Calculated properties

Palladium on the cobalt site in Fe$_{2}$CoSn$_{3}$ (space group Cmmm) (1 in every 6 substituted) was studied in SevenNet-0 (machine-learned potential), where its substitution energy E$_{sub}$ equals -0.4 eV.
Within WC, copper on the osmium site in OsSi (space group Pm$\bar{3}$m) (1 in every 16 substituted) (remark: doubtful: it includes the strain energy of another functional's geometry) is found to have a substitution energy E$_{sub}$ of 1.9 eV.
Hafnium on the europium site in KEuPdO$_{3}$ (space group C2/m) (1 in every 6 substituted) was studied in r²SCAN, where its substitution energy E$_{sub}$ equals -2.0 eV.
Fluorine on the sulfur site (site 1 of 3) in Sr$_{2}$Hf$_{3}$S$_{8}$ (space group C2/m) (1 in every 16 substituted) was studied in PET-MAD-S 1.6 (machine-learned potential), where its substitution energy E$_{sub}$ equals -1.8 eV.
Within HSE06, hydrogen on the oxygen site (5-fold site) in Ca$_{5}$Ir$_{3}$O$_{12}$ (space group P$\bar{6}$2m) (1 in every 24 substituted) is found to have a substitution energy E$_{sub}$ of 1.8 eV.
Within r²SCAN+SOC, In substituting for Sn in ZrRu2Sn (space group Fm-3m) (1 in 8) is found to have a substitution energy E$_{sub}$ of 0.4 eV.
Within r²SCAN+SOC, indium on the palladium site in ScPdNiSi$_{3}$ (space group C2/m) (1 in every 8 substituted) (remark: doubtful: it includes the strain energy of another functional's geometry) is found to have a substitution energy E$_{sub}$ of 1.6 eV.
Germanium on the silicon site in VSi$_{2}$ (space group I4/mmm) (1 in every 18 substituted) was studied in r²SCAN, where its substitution energy E$_{sub}$ equals 0.6 eV.
Within r²SCAN, chlorine on the sulfur site (next to 2 Cu and 1 V) in RbCu$_{2}$VS$_{4}$ (space group Ama2) (1 in every 16 substituted) is found to have a substitution energy E$_{sub}$ of 0.1 eV.
Cadmium on the copper site (next to 8 Au and 4 Zn) in Au$_{4}$Cu$_{3}$Zn (space group C2/m) (1 in every 12 substituted) was studied in HSE06, where its substitution energy E$_{sub}$ equals 0.1 eV.
Within MACE-MPA-0 (machine-learned potential), lead on the tin site in BaAuSn (space group P6$_{3}$/mmc) (1 in every 8 substituted) is found to have a substitution energy E$_{sub}$ of 0.4 eV.
Hafnium on the strontium site in BaSrRhGe (space group R3m) (1 in every 7 substituted) was studied in r²SCAN (remark: doubtful), where its substitution energy E$_{sub}$ equals 0.7 eV.
Within PET-MAD-S 1.6 (machine-learned potential), sodium on the magnesium site in ordered Mg$_{0.25}$Cd$_{0.5}$Zn$_{0.25}$Te (space group Pmm2) (1 in every 4 substituted) is found to have a substitution energy E$_{sub}$ of 0.8 eV.
Within WC, Co substituting for Sc in ScAlO3 perovskite (space group Pnma) (1 in 8) (remark: doubtful: it includes the strain energy of another functional's geometry) is found to have a substitution energy E$_{sub}$ of 8.1 eV.
Lead on the gallium site (next to 4 N) in Ga$_{3}$Al$_{2}$N$_{4}$P (space group Cm) (1 in every 9 substituted) was studied in PBEsol, where its substitution energy E$_{sub}$ equals 3.2 eV.
Within OFR2, Nb substituting for Mo in MoPt2Cu (space group P4/mmm) (1 in 8) (remark: doubtful: it includes the strain energy of another functional's geometry) is found to have a substitution energy E$_{sub}$ of -0.9 eV.
Carbon on the boron site in V$_{5}$BGe$_{3}$ (space group P6$_{3}$/mcm) (1 in every 4 substituted) was studied in r²SCAN+SOC, where its substitution energy E$_{sub}$ equals 0.4 eV.
Phosphorus on the arsenic site in MgPd$_{7}$As$_{2}$Te$_{2}$ (space group I4/mmm) (1 in every 4 substituted) was studied in MACE-MPA-0 (machine-learned potential), where its substitution energy E$_{sub}$ equals -0.3 eV.
Sb substituting for Te in MgTe2 (space group Pnnm) (1 in 32) was studied in PBEsol, where its substitution energy E$_{sub}$ equals 1.1 eV.
Within r²SCAN-L, arsenic on the bismuth site in BiInMn$_{2}$O$_{6}$ (space group R3) (1 in every 4 substituted) (remark: doubtful: it includes the strain energy of another functional's geometry) is found to have a substitution energy E$_{sub}$ of 1.5 eV.
Phosphorus on the sulfur site (site 2 of 8) in TiMo$_{2}$VS$_{8}$ (space group P3m1) (1 in every 24 substituted) was studied in r²SCAN (remark: doubtful: it includes the strain energy of another functional's geometry), where its substitution energy E$_{sub}$ equals 2.0 eV.
Within GAM, sulfur on the oxygen site (site 1 of 4) in MgNiP$_{2}$O$_{7}$ (space group C2) (1 in every 21 substituted) is found to have a substitution energy E$_{sub}$ of 4.1 eV.
Lutetium on the zirconium site in L12 ZrAl$_{3}$ (1 in every 8 substituted) was studied in PBEsol, where its substitution energy E$_{sub}$ equals 0.2 eV.
Cd substituting for Pd (next to 2 Mg, 4 Mn and 6 Pd) in MgMn2Pd5 (space group C2/m) (1 in 20) was studied in r²SCAN+rVV10 (remark: doubtful: it includes the strain energy of another functional's geometry), where its substitution energy E$_{sub}$ equals 0.5 eV.
Mercury on the indium site (10-fold site) in BaRh$_{2}$In$_{9}$ (space group P6/mmm) (1 in every 18 substituted) was studied in r²SCAN, where its substitution energy E$_{sub}$ equals 0.1 eV.
Within r²SCAN, sulfur on the oxygen site in RaB$_{2}$SnO$_{6}$ (space group R$\bar{3}$) (1 in every 18 substituted) (remark: doubtful: the cell isn't fully relaxed) is found to have a substitution energy E$_{sub}$ of 3.5 eV.
Within PBEsol, phosphorus on the oxygen site (site 3 of 3) in WAlO$_{4}$ (space group C2/m) (1 in every 24 substituted) is found to have a substitution energy E$_{sub}$ of 8.7 eV.
Gallium on the aluminum site in NiAl (space group I4$_{1}$/amd) (1 in every 18 substituted) was studied in LDA (remark: doubtful: it includes the strain energy of another functional's geometry), where its substitution energy E$_{sub}$ equals 0.4 eV.
Co substituting for Cu in Cu2Al2S3Se (space group C2) (1 in 8) was studied in MACE-MPA-0+D3(BJ) (machine-learned potential), where its substitution energy E$_{sub}$ equals 0.7 eV.
Copper on the nickel site in NiAl$_{7}$ (space group Fm$\bar{3}$m) (1 in every 4 substituted) was studied in PBEsol, where its substitution energy E$_{sub}$ equals 0.6 eV.
As substituting for S (site 1 of 5) in 15R-ZnS (space group R3m) (1 in 15) was studied in rev-vdW-DF2 (remark: doubtful: it includes the strain energy of another functional's geometry), where its substitution energy E$_{sub}$ equals 2.7 eV.
Sodium on the niobium site (site 1 of 3) in BaNb$_{7}$O$_{9}$ (space group P4/mmm) (1 in every 14 substituted) was studied in OFR2 (remark: doubtful: it includes the strain energy of another functional's geometry), where its substitution energy E$_{sub}$ equals 1.1 eV.